Crystal; Space group; Case; observed; Theory; Remark; Calculated widest gap near the Fermi level [eV]; Calculated gap between filled and empty levels [eV]
Mg2FeTaO6; R3, No. 146; chlorine-on-oxygen substitution (site 1 of 2), 2.38% Cl doping; -; HISS; "not the ground state; doubtful"; 1.673; 1.673
Ba3Ca3As2P4; P-62m, No. 189; neutral interstitial oxygen, 36 atoms/cell; -; DFT-HSE06; -; 0.710; 0.710
Sr3Sn2O7; Cmcm, No. 63; -; -; DFT-r2SCAN; -; 3.146; 3.146
scheelite-type BaMoO4; -; lead-on-molybdenum substitution, 1 out of 4; undoped BaMoO4 (scheelite, I41/a): optical gap = 4.3 eV (powder, solid-state synthesis at 900 C, crystallite size 154 nm, UV-Vis absorption); TM; -; 2.251; 0.720